chalcopyrite silver gallium disulfide | HSE06+D3 | cell length a 5.701 Å | unit-cell parameter c 10.267 Å; vs lab value: a = 5.755, c = 10.28 Å (chalcopyrite, 298 K)